Computed values

C3≡Si• dangling bond near the SiO₂/4H-SiC polar-face interfaces, model 3, 0.6 Å into the 4H-SiC from interface 1, the Si face, (0001), of 4H-SiC against SiO2, total charge 0, reaction: Si-H → bare Si + H in a nearby bond by r²SCAN (remark: one path at one site in one model; the bonds that change differ from those named; only H's modes are counted; the same calculation in HSE06 missed its lab check) => ZPE(TS) − ZPE(initial state), H isotope -0.003 eV, ΔZPE of the forward barrier for D -0.002 eV, zero-point energy correction to the reverse barrier for hydrogen -0.045 eV, ZPE correction to the reverse activation energy (D) -0.032 eV, zero-point vibrational energy (ZPVE) correction to the energy of reaction, with H 0.042 eV, reaction-energy shift from zero-point motion for ²H 0.030 eV
Si(110)/SiO₂ interface, Si dangling bond (backed by three Si, a centre of the Pb family) near the interface, 0.7 Å into the Si from interface 2, total charge 0, reaction: Si• + H2 → Si-H + H by r²SCAN (remark: one path at one site in one model; the released atom ends up bonded, not free; only H's modes are counted; the same calculation in HSE06 missed its lab check) => ZPE(TS) − ZPE(initial state), H isotope -0.145 eV, ΔZPE of the forward barrier for D -0.103 eV, zero-point energy correction to the reverse barrier for hydrogen -0.143 eV, ZPE correction to the reverse activation energy (D) -0.101 eV, zero-point vibrational energy (ZPVE) correction to the energy of reaction, with H -0.002 eV, reaction-energy shift from zero-point motion for ²H -0.001 eV
SiO₂ on Si₀.₇₅Ge₀.₂₅(001) coherently strained to Si, Si dangling bond (backed by two Si and one Ge, a model of the Pb1 centre) near the interface, 1.0 Å into the Si0.75Ge0.25 from interface 1, total charge 0, reaction: Si-H + H′2 → Si-H′ + HH′ by r²SCAN (remark: one path at one site in one model; only H's modes are counted; the same calculation in HSE06 missed its lab check) => ZPE(TS) − ZPE(initial state), H isotope -0.019 eV, ΔZPE of the forward barrier for D -0.014 eV, zero-point energy correction to the reverse barrier for hydrogen 0.023 eV, ZPE correction to the reverse activation energy (D) 0.016 eV, zero-point vibrational energy (ZPVE) correction to the energy of reaction, with H -0.042 eV, reaction-energy shift from zero-point motion for ²H -0.030 eV
unsaturated Ga bond with As_2O back-bonds near the interface of Al₂O₃ on cation-terminated In₀.₅Ga₀.₅As(001), 0.5 Å into the In0.5Ga0.5As from interface 1, the upper cation-terminated (001) face of In0.5Ga0.5As against Al2O3, total charge 0, reaction: Ga• + H2O → Ga-OH + H by r²SCAN (remark: one path at one site in one model; the released atom ends up bonded, not free; the reactants have a lower arrangement; only H's modes are counted; not checked against measurements) => ZPE(TS) − ZPE(initial state), H isotope -0.189 eV, ΔZPE of the forward barrier for D -0.134 eV, zero-point energy correction to the reverse barrier for hydrogen -0.095 eV, ZPE correction to the reverse activation energy (D) -0.067 eV, zero-point vibrational energy (ZPVE) correction to the energy of reaction, with H -0.094 eV, reaction-energy shift from zero-point motion for ²H -0.067 eV
near-interface oxygen vacancy in a-HfO₂/a-Al₂O₃, 0.9 Å into the amorphous Al2O3 from interface 1, total charge +1, reaction: H in the O vacancy → the vacancy + H on a nearby anion by r²SCAN (remark: one path at one site in one model; the products have a lower arrangement; only H's modes are counted; not checked against measurements) => ZPE(TS) − ZPE(initial state), H isotope -0.036 eV, ΔZPE of the forward barrier for D -0.025 eV, zero-point energy correction to the reverse barrier for hydrogen -0.150 eV, ZPE correction to the reverse activation energy (D) -0.106 eV, zero-point vibrational energy (ZPVE) correction to the energy of reaction, with H 0.114 eV, reaction-energy shift from zero-point motion for ²H 0.081 eV